DFT results

SiO₂(101) (α-cristobalite, 4.9 single silanols/nm²), band of the Si-O stretch of OH bonded to Si (mixed with the motion of the slab's own bonds; bend of OH bonded to Si; 7 modes per cell) at the reacting site before the step Hf-O-H* + HfCl4 → Hf-O-HfCl3* + HCl (earlier: HfCl4 binds at O-H and loses Cl as HCl, then H2O replaces the grafted group's Cl with OH, releasing HCl (three times)), 1.6 nm² per periodic cell by rev-vdW-DF2 => mean length of the stretching bonds 1.634 Å
hydroxylated (-111)-oriented monoclinic HfO₂ surface with 2.3 × 10¹⁴ terminal and 2.3 × 10¹⁴ bridging OH per cm², band of the O-H stretch of OH bonded to Hf (one mode per cell) at the reacting site before the step O-H* + MoF6 → O-MoF5* + HF, 1.3 nm² per periodic cell by r2SCAN+rVV10 (remark: other bonds also changed, which the equation doesn't show) => mean length of the stretching bonds 0.961 Å, Cartesian force constant between the bond's two atoms (along the bond) 49.7 eV/Å²
amorphous InGaZnO₄ surface with 6.9 OH groups per nm², band of the Ga-O stretch of OH bonded to Ga (the higher in wavenumber of 2 such; one mode per cell) at the reacting site before the step O-H* + O-AlMe2* → (O)2AlMe* + CH4 (earlier: AlMe3 monomer binds at O-H and loses Me as CH4), 1.2 nm² per periodic cell by r2SCAN+rVV10 (remark: one small patch, and a learned potential made the glass) => mean length of the stretching bonds 1.792 Å
H-terminated Si(111) (apart from the reaction site), band of the antisymmetric Si-Cl stretch of Cl bonded to Si (one mode per cell) at the reacting site after the step SiHCl3(g) → SiHCl2* + Cl* (at two neighbouring top atoms (bare Si and bare Si)), 1.2 nm² per periodic cell by rev-vdW-DF2 (remark: the product may have lower forms) => mean length of the stretching bonds 2.067 Å